First-principles data

- C6H4Cl2O2S [P21/c, No. 14]: r2SCAN+rVV10 effective mass of holes in the b direction 3.5 m₀, hole eff. mass (a direction) 8.7 m₀
- Ba2MnScS5 [Cmc21, No. 36]: r2SCAN+rVV10 hole eff. mass (a direction) 1.9 m₀, hole effective mass along [001] 15 m₀, effective mass of holes in the b direction 26 m₀
- Co(HSeO3)2·2H2O [P21/c, No. 14]: r2SCAN+U+rVV10 mh at 14° to [100] 3.5 m₀, hole effective mass at 14° from the c* axis 18 m₀, effective mass of holes in the b direction 19 m₀
- Rb2MnZr3O8 [R3m, No. 160]: r2SCAN+U mh (∥ ab) 3.9 m₀
- LiWO3 [C2/m, No. 12]: r2SCAN+U hole mass along an axis tilted 7° from [101] 1.5 m₀, effective mass of holes in the b direction 1.9 m₀, hole mass along an axis tilted 3° from [10−1] 8.3 m₀
- RbSc2InS4 [P-6m2, No. 187]: r2SCAN meta-GGA mh (∥ ab) 2.0 m₀, hole effective mass along [001] 0.38 m₀
- TbMoB4 [Pbam, No. 55]: r2SCAN meta-GGA hole effective mass along [001] 0.24 m₀, hole eff. mass (a direction) 0.51 m₀, effective mass of holes in the b direction 1.9 m₀
- Na3Sc3USe8 [R-3m, No. 166]: r2SCAN+rVV10 mh (∥ ab) 3.9 m₀
- RaSrCo2O6 [Amm2, No. 38]: r2SCAN+U effective mass of holes in the b direction 0.93 m₀, hole eff. mass (a direction) 3.8 m₀, hole effective mass along [001] 6.5 m₀
- CsCu3O2 [P-3m1]: r2SCAN meta-GGA mh (∥ ab) 0.80 m₀, hole effective mass along [001] 13 m₀
- C4H3BrN2O [P21/c]: r2SCAN+rVV10 hole eff. mass (a direction) 2.0 m₀, effective mass of holes in the b direction 3.1 m₀, hole effective mass perpendicular to the ab plane 14 m₀
- Li4FeWTe2O12 [P1, No. 1]: r2SCAN+U hole mass along an axis tilted 13° from [1−10] 2.6 m₀, hole mass along an axis tilted 15° from [110] 9.6 m₀, hole effective mass at 9° from the c* axis 31 m₀
- MgMnPa2O8 [C2]: r2SCAN meta-GGA hole effective mass at 15° from the c* axis 3.3 m₀, mh at 15° to [100] 5.0 m₀, effective mass of holes in the b direction 6.7 m₀
- manganese disulfide [R-3m, No. 166]: r2SCAN+rVV10 mh (∥ ab) 1.4 m₀, hole effective mass along [001] 1.3 m₀
- Na2Tl(CO3)(PO4) [P21/m, No. 11]: r2SCAN meta-GGA hole eff. mass (a direction) 11 m₀
- AgNi(SO4)2 [P-1]: r2SCAN+U mh* normal to the bc plane 11 m₀, hole mass along an axis tilted 4° from [011] 15 m₀, hole mass along an axis tilted 2° from [01−1] 31 m₀
- Ca2MnSe3 [Pnma, No. 62]: r2SCAN meta-GGA hole effective mass along [001] 1.4 m₀, hole eff. mass (a direction) 2.4 m₀, effective mass of holes in the b direction 4.8 m₀
- tin(IV) fluoride [I41/a, No. 88]: r2SCAN meta-GGA mh (∥ ab) 8.9 m₀, hole effective mass along [001] 2.1 m₀
- Na2CuBr4 [C2/m, No. 12]: r2SCAN+rVV10 effective mass of holes in the b direction 2.8 m₀, mh at 5° to [100] 3.7 m₀, hole effective mass at 5° from the c* axis 12 m₀
- vanadium dioxyfluoride [P1, No. 1]: r2SCAN meta-GGA hole eff. mass (a direction) 1.7 m₀
- K6AuH2F3 [C2/m, No. 12]: r2SCAN meta-GGA effective mass of holes in the b direction 2.1 m₀, hole mass along an axis tilted 22° from [101] 2.8 m₀
- C12H6N4 [C2/c, No. 15]: r2SCAN+rVV10 hole effective mass along [001] 0.94 m₀
- V5W3O20 [P-1, No. 2]: r2SCAN+U mh at 3° to [100] 2.4 m₀, effective mass of holes at 3° to the b-axis 8.3 m₀, hole effective mass at 4° from the c* axis 12 m₀
- ScInSe2 [R-3m, No. 166]: r2SCAN+rVV10 mh (∥ ab) 0.42 m₀, hole effective mass along [001] 0.11 m₀
- C5H14Cl2N2O3Pt [P-1, No. 2]: r2SCAN+rVV10 effective hole mass along a direction tilted 3° from the c axis 4.7 m₀
- C12H9Cl3N2Sn [P-1, No. 2]: r2SCAN+rVV10 effective mass of holes at 5° to the bc-plane normal 2.2 m₀, hole mass along an axis tilted 5° from [011] 2.5 m₀
- NaCeCu2F8 [I422, No. 97]: r2SCAN+U hole effective mass along [001] 25 m₀
- MgCO3 [Pnma]: r2SCAN meta-GGA effective mass of holes in the b direction 2.7 m₀, hole effective mass along [001] 9.1 m₀, hole eff. mass (a direction) 11 m₀
- Ti2O(PO4)2·2H2O [P-1, No. 2]: r2SCAN meta-GGA hole mass along an axis tilted 15° from [1−11] 2.1 m₀, hole mass along an axis tilted 27° from [11−1] 3.6 m₀, hole mass along an axis tilted 10° from [011] 9.8 m₀
- K3NaPu2O6 [C2/c]: r2SCAN meta-GGA hole eff. mass (a direction) 2.0 m₀, effective mass of holes in the b direction 5.3 m₀
- CdZnTeSe [I212121, No. 24]: r2SCAN+rVV10 hole eff. mass (a direction) 0.54 m₀, effective mass of holes in the b direction 0.58 m₀, hole effective mass along [001] 0.66 m₀
- BaGaGeH [P3m1, No. 156]: r2SCAN meta-GGA mh (∥ ab) 0.34 m₀, hole effective mass along [001] 1.3 m₀